Computed values

| Compound | Symmetry | System | Method | Result |
|---|---|---|---|---|
| monoclinic SnGe3Si3 | No. 8 | point defect Mn_Si (site 5 of 6), site fraction 1/18 | DFT-r2SCAN | unit-cell edge length a 6.985 Å; lattice constant b 4.033 Å; cell length c 23.19 Å; average distance from the impurity site to the 4 nearest atoms 2.482 Å; relative change in volume per atom 0.297 % |
| Ac2PH2Br | P-3m1 | Te substituting for Br, 1 in 4 | DFT-r2SCAN | unit-cell edge length a 4.321 Å; cell length c 8.447 Å; average distance from the impurity site to the 12 nearest atoms 3.376 Å; relative change in volume per atom 0.943 % |